YTiGe [P4/nmm, no. 129], neutral yttrium monovacancy (VY), 24-atom supercell by GGA-PBEsol => N(E) within ~0.4 eV of E_F 1.119 states/eV per atom
ordered Sn0.25Ge0.625Si0.125 [R3m, no. 160], neutral germanium on the tin site (GeSn) (next to 4 Ge), 32-atom supercell by GGA-PBEsol => N(E) within ~0.4 eV of E_F 0.075 states/eV per atom
W6Re [C2/m, no. 12], vanadium incorporated on the tungsten sublattice (next to 2 Re and 6 W), with 4.17% vanadium by r²SCAN => N(E) within ~0.4 eV of E_F 0.554 states/eV per atom
MoSiC2 [R3m, no. 160], neutral interstitial molybdenum (Mo_i), 28-atom supercell by MS2 => N(E) within ~0.4 eV of E_F 0.384 states/eV per atom
Ti8C5 [R-3m, no. 166], neutral nitrogen interstitial (N_i), 26-atom supercell by RPBE (remark: doubtful: the average over energy may be far from the value at the Fermi level itself, and can even change the other way) => N(E) within ~0.4 eV of E_F 0.465 states/eV per atom
TaMoTe3Se, two-dimensional crystal by WC (remark: doubtful) => N(E) within ~0.4 eV of E_F 0.591 states/eV per atom
Heusler LiPd2Ge [Fm-3m, no. 225], cobalt incorporated on the palladium sublattice (CoPd), 1 in every 16 substituted by GGA-PBEsol => N(E) within ~0.4 eV of E_F 0.465 states/eV per atom, spin polarisation in the vicinity of the Fermi level -3.98 %, total spin magnetic moment of the cell 1.672 Bohr magnetons, maximum spin magnetic moment on a single atom 1.085 Bohr magnetons
Ni4CuAl5 [P4/m], neutral Ni vacancy, 30-atom cell by r²SCAN => N(E) within ~0.4 eV of E_F 0.340 states/eV per atom
NaCu2 [Fd-3m] by AM05 => N(E) within ~0.4 eV of E_F 0.275 states/eV per atom
Zr2TiPtSi4 [Pm], neutral Si vacancy (next to 2 Pt, 2 Si, 2 Ti and 3 Zr), 32-atom cell by r²SCAN (remark: doubtful: the average over energy may be far from the value at the Fermi level itself, and can even change the other way) => N(E) within ~0.4 eV of E_F 0.505 states/eV per atom
ZrTiSi4 [Pm] by GGA-PBE => N(E) within ~0.4 eV of E_F 0.281 states/eV per atom
ordered Ta0.25Nb0.75N [P-6m2, no. 187], neutral tantalum on the niobium site (TaNb) (site 2 of 2), 32-atom supercell by MS2 => N(E) within ~0.4 eV of E_F 0.178 states/eV per atom
fcc Pd, neutral palladium vacancy (VPd), 27-atom supercell by r²SCAN (remark: doubtful) => N(E) within ~0.4 eV of E_F 1.517 states/eV per atom
ordered Ba0.5Ca0.5Al2Ga2 [Cmmm, no. 65] by LDA => N(E) within ~0.4 eV of E_F 0.311 states/eV per atom
TiWO5 [Pmn2_1, no. 31] by WC => N(E) within ~0.4 eV of E_F 0.003 states/eV per atom
L21 VMn2Al by RPBE (remark: doubtful) => N(E) within ~0.4 eV of E_F 0.620 states/eV per atom, maximum spin magnetic moment on a single atom 1.590 Bohr magnetons; vs experiment: ordered moment = 1.5 μB (L21, for Mn, 298 K, neutron powder diffraction)
W2MoSi6 [C2/m, no. 12], arsenic incorporated on the silicon sublattice (AsSi) (next to 2 Mo, 5 Si and 3 W), 1 in every 30 substituted by r²SCAN => N(E) within ~0.4 eV of E_F 0.113 states/eV per atom
fluorite-type CoSi2, neutral silicon monovacancy (VSi), 48-atom supercell by GGA-PBE => N(E) within ~0.4 eV of E_F 0.438 states/eV per atom
Pb2ZrTaO6 [P4/mmm, no. 123], nitrogen incorporated on the oxygen sublattice (NO) (next to 2 Ta), with 8.33% nitrogen by r²SCAN => N(E) within ~0.4 eV of E_F 0.350 states/eV per atom
PdNi3Si4 [Pm, no. 6] by GGA-PBEsol => N(E) within ~0.4 eV of E_F 0.282 states/eV per atom
B1 SiC, aluminum incorporated on the silicon sublattice (AlSi), with 6.25% aluminum by GGA-PBE (remark: doubtful) => N(E) within ~0.4 eV of E_F 0.164 states/eV per atom
HfTaS2Se2 [Pm, no. 6] by GGA-PBE => N(E) within ~0.4 eV of E_F 0.344 states/eV per atom
TiNi2Al [Fm-3m], neutral Al-on-Ni antisite, 32-atom cell by GGA-PBE => N(E) within ~0.4 eV of E_F 0.740 states/eV per atom
HfMoN2 [P3, no. 143] by r²SCAN+rVV10 => N(E) within ~0.4 eV of E_F 0.185 states/eV per atom
BaPtP [P2_13, no. 198], strontium incorporated on the barium sublattice (SrBa), 1 in every 8 substituted by r²SCAN => N(E) within ~0.4 eV of E_F 0.372 states/eV per atom
Mn3FeCo4B4 [Amm2, no. 38] by GGA-PBEsol => N(E) within ~0.4 eV of E_F 0.849 states/eV per atom, spin polarisation in the vicinity of the Fermi level -6.35 %, maximum spin magnetic moment on a single atom 1.396 Bohr magnetons, FeCoB–MnCoB mixing energy (Fmmm endmembers as reference) -4.300 meV per atom
ordered Zr0.5Ti0.5SeTe [Pm, no. 6], chlorine incorporated on the selenium sublattice (ClSe) (next to 2 Ti and 1 Zr), 1 in every 8 substituted by PBE+D3(BJ) => N(E) within ~0.4 eV of E_F 0.414 states/eV per atom
Ga13C2 [R-3m, no. 166], neutral gallium monovacancy (VGa) (next to 6 Ga), 30-atom supercell by GGA-PBEsol (remark: doubtful) => N(E) within ~0.4 eV of E_F 0.345 states/eV per atom
alpha-Ti [P63/mmc], Zr substituting for Ti, 1 in 36 by PBE+rVV10L => N(E) within ~0.4 eV of E_F 1.276 states/eV per atom
Pd2GeSi [Pmc21], Zn substituting for Si, 1 in 8 by r²SCAN => N(E) within ~0.4 eV of E_F 0.256 states/eV per atom
GeSb2Te4 [R-3m, no. 166], neutral tellurium on the germanium site (TeGe), 28-atom supercell by r²SCAN (remark: doubtful: the average over energy may be far from the value at the Fermi level itself, and can even change the other way) => N(E) within ~0.4 eV of E_F 0.453 states/eV per atom
MoN [P6_3/mmc, no. 194], neutral molybdenum monovacancy (VMo) (site 2 of 2), 32-atom supercell by PBE+U => N(E) within ~0.4 eV of E_F 0.379 states/eV per atom